Calculations on a (110)-oriented surface of tetragonal FeMn$_4$Ta$_5$ in P4/mmm, No. 123 (4.3 Å slab) with PBEsol yield a density of states N(E) averaged over approximately E$_F$ ± 0.2 eV of 1.335 states/eV per atom and a maximum site-projected spin moment of 1.255 μ_B.

With r2SCAN, we obtain for a (100)-oriented surface of tetragonal In$_2$MgSr$_2$ in P4/mbm, No. 127 (11.9 Å slab) a density of states N(E) averaged over approximately E$_F$ ± 0.2 eV of 0.628 states/eV per atom.

With HSE06, we obtain for α-chromium a density of states N(E) averaged over approximately E$_F$ ± 0.2 eV of 0.422 states/eV per atom and a ⟨v$_F$⟩ of 7.495 10⁵ m/s.

With HSE06, we obtain for a (001)-oriented surface of orthorhombic MgCaBa$_3$ in Cmcm, No. 63 (12.5 Å slab) a density of states N(E) averaged over approximately E$_F$ ± 0.2 eV of 1.206 states/eV per atom.

With BEEF-vdW, we obtain for tetragonal Al$_5$NiFe$_4$ in P4/mmm, No. 123 a density of states N(E) averaged over approximately E$_F$ ± 0.2 eV of 1.106 states/eV per atom, a spin polarisation of the electronic states near the Fermi level of -14.59 % and a maximum site-projected spin moment of 0.352 μ_B.

Calculations on the (001) surface of Cu6Zn5Ge in P2/m (12.7 Å film) with vdW-DF3-opt1 yield a density of states N(E) averaged over approximately E$_F$ ± 0.2 eV of 0.292 states/eV per atom.

With r²SCAN+D3(BJ)-ATM, we obtain for a (110)-oriented surface of tetragonal Sn$_4$Rh in I4$_1$/acd, No. 142 (6.6 Å slab) a density of states N(E) averaged over approximately E$_F$ ± 0.2 eV of 0.543 states/eV per atom.

Calculations on a (110)-oriented surface of tetragonal WTa$_3$HfC$_5$ in I4mm, No. 107 (6.7 Å slab) with rev-vdW-DF2 yield a density of states N(E) averaged over approximately E$_F$ ± 0.2 eV of 0.359 states/eV per atom.